DFT results

crystal  theory  remark  ΔE of dissociation at 0 K [eV]
the gas-phase dissociation Pt(OAc)2⁻ → Pt(OAc)⁻ (rearranged) + OAc  ωB97M-V//ωB97X-D3(BJ)  not checked against measurements  4.26
gas-phase bond cleavage in GeHCl⁻ yielding GeH + Cl⁻  ωB97M-V//ωB97X-D3(BJ)  not checked against measurements  1.69